Computed values

compound, space group, method, shear modulus [GPa], Young's modulus [GPa]
Na3Cu4O8, P-1, r²SCAN, 33, 82
Sc5Ti4N7, C2/m, r²SCAN, 140, 338
Sc3Bi2Br2, R-3m, r²SCAN+D4, 18, 44
Li4HgCdSn2S8, P-4, r²SCAN+rVV10, 16, 42
GdIn6GaSe20, P1, r²SCAN+rVV10, 9, 24
Ge2P2Se6, R-3, r²SCAN+rVV10, 12, 31
CaLa2Al3O9, P-3c1, r²SCAN, 103, 264
sulfur(VI) oxide (SO3), P21/c, r²SCAN+rVV10, 11, 28
Ba3BeO4, R-3c, r²SCAN+rVV10, 34, 89
Cs2Cd6S7, P42nm, r²SCAN+rVV10, 13, 36
double perovskite LiLa2SbO6, -, r²SCAN, 58, 145
WRe2Ge, Fm-3m, r²SCAN, 61, 170
SrSi6N8, Imm2, r²SCAN, 109, 268
Pt4Bi3Sb5, P1, r²SCAN, 54, 138
W14Os3Ir15, P1, r²SCAN, 209, 527
LaEu2, R-3m, r²SCAN+rVV10, 13, 30
Pb3CdS4, R-3m, r²SCAN+rVV10, 27, 72
V12Re3Ru, Pm-3m, r²SCAN, 72, 197
AcO, F-43m, r²SCAN+rVV10, 38, 98
Ta3SbO9, Pnma, r²SCAN, 91, 217
Co2Ni5, C2/c, r²SCAN, 90, 238
Cu3GeS4, I-42m, r²SCAN, 34, 90
HfPt3Ag2, P4mm, r²SCAN, 76, 201
Sn13Ge4, Fd-3m, r²SCAN, 24, 60
La16Ni7VO24F16, P1, r²SCAN+U, 45, 119
ZrTiNbN4, P2/m, r²SCAN, 151, 365
K2MgZnAs2, Ibam, r²SCAN+rVV10, 21, 51
BaMn(BO3)2, R-3, r²SCAN+rVV10, 49, 130
NaLiSbAsO6, R3, r²SCAN+rVV10, 45, 112
Hf5BN4, I4/m, r²SCAN, 181, 440
Th2GeTe, R-3m, GGA-PBEsol, 37, 98
GdInBr6, C2, r²SCAN+rVV10, 7, 18